Cd3 Hg3 Se1 Te5 in P3m1
functional: PBEsol
incompressibility: 42 GPa

Ag1 Co1 Cu1 Ti1 in F-43m
functional: MACE-MPA-0 (machine-learned potential)
V/N: 14 Å^3/atom

Ni1 V2 in Fmmm, under biaxial strain of +2% in the (010) plane
functional: r2SCAN-L
V/N: 12 Å^3/atom

manganese(II) hexafluorotitanate (MnTiF₆) in R-3
functional: PET-OMat-S (machine-learned potential)
remark: without LO-TO splitting
highest optical phonon frequency at Γ: 616 1/cm

ordered Mg₀.₂₅Cd₀.₇₅O in I4/mmm
functional: PBEsol
V/N: 12 Å^3/atom

ordered Mg₀.₂₅Zn₀.₇₅S₀.₅Te₀.₅ in C2, +1.6% uniaxial deformation along [100]
functional: r2SCAN
V/N: 25 Å^3/atom

ScAgTe2 in P-3m1
functional: rev-vdW-DF2
formation energy from the elements: -0.8 eV atom⁻¹

Al1 C1 Ta1 Zr1 in P6₃mc
functional: revTPSS
formation energy from the elements: -0.7 eV atom⁻¹

Ag1 In1 Mn1 Zn1 in P4mm
functional: PET-OMat-S (machine-learned potential)
remark: doubtful: it relaxed to a cell whose proportions differ from the given one's by over 8%
lowest optical phonon frequency at Γ (imaginary shown as negative): 67.75 1/cm

ordered AlAs₀.₂Sb₀.₈ in I-4m2
functional: PET-MAD-S 1.6 (machine-learned potential)
formation energy from the elements: -0.3 eV atom⁻¹

chromium disilicide (CrSi₂) in Fddd
functional: HSE06
maximum first-shell bond length around silicon: 2.527 angstrom

F2 O2 Pd1 in P-1
functional: LDA+U
calculated energy gap: 0.9 eV

MnPd2Sn in Fm-3m
functional: HSE06
remark: without LO-TO splitting
highest optical phonon frequency at Γ: 180 1/cm

Ge1 Si3 Ta1 W1 in P4mm
functional: BEEF-vdW
D(E) averaged from about 0.4 eV below to about 0.4 eV above E_F: 0.244 states/eV per atom

MnSnTaS6 in P3m1
functional: r2SCAN+rVV10
remark: without LO-TO splitting
highest optical phonon frequency at Γ: 391 1/cm

Be1 Hg1 Te3 Zn1 in Cc
functional: HSE06
formation energy from the elements: -0.4 eV atom⁻¹

Zr2P2O in C2/m
functional: AM05
V/N: 18 Å^3/atom

ordered BaSe₀.₂₅Te₀.₇₅ in Cmmm, under biaxial strain of +1.6% in the (001) plane
functional: r2SCAN
V/N: 43 Å^3/atom

YAgO2 in C2/m
functional: PBEsol
remark: doubtful: it relaxed to a cell whose proportions differ from the given one's by over 8%
formation energy from the elements: -2.3 eV atom⁻¹

Ga5As2Sb3 in R-3m
functional: r2SCAN
remark: without LO-TO splitting
highest optical phonon frequency at Γ: 155 1/cm

Ca1 Se2 Sn1 in R-3m
functional: PBEsol
theoretical density: 5.006 g cm⁻³
mean nearest-neighbour distance: 2.958 angstrom
a: 4.184 angstrom
cell length c: 20.79 angstrom
average distance from the Ca site to its 6 nearest neighbors: 2.942 angstrom

Cd1 Mg4 O6 Zn1 in C2/m
functional: RPA@r2SCAN
mixing energy relative to Mg₂CdO₃ and Mg₂ZnO₃ in the P-3m1 structure: 20.07 meV/atom

Cd2 O6 Sb1 Y1 in R3
functional: PBEsol
Debye characteristic temperature from elastic data: 439.5 K

Y2Cu6B in Fm-3m
functional: PBEsol
V/N: 14 Å^3/atom

F3 K1 Pb1 in Pmmn
functional: rev-vdW-DF2
calculated energy gap: 4.2 eV

ScNi2P2 in P-3m1
functional: PBEsol
incompressibility: 144 GPa

2-manganese tetraphosphide in P-1
functional: PBEsol+DMFT
largest screened d-shell local moment in the paramagnetic phase: 0.074 μ_B
maximum instantaneous local moment of a d shell: 1.676 μ_B

Ge1 K1 P1 in R3m
functional: r2SCAN
theoretical density: 3.132 g cm⁻³
mean nearest-neighbour distance: 2.718 angstrom
a: 3.734 angstrom
cell length c: 18.80 angstrom
average distance from the K site to its 14 nearest neighbors: 3.565 angstrom

CaAu2Ge2 in I4/mmm
functional: OFR2
D(E) averaged from about 0.2 eV below to about 0.2 eV above E_F: 0.296 states/eV per atom

Ag1 Al1 Ta1 in Imma
functional: r2SCAN
V/N: 16 Å^3/atom

ScIrCu6 in Fm-3m
functional: PET-MAD-S 1.6 (machine-learned potential)
formation energy from the elements: -0.1 eV atom⁻¹

Ag1 Ba1 Ga3 in I-4m2
functional: PET-MAD-S 1.6 (machine-learned potential)
V/N: 23 Å^3/atom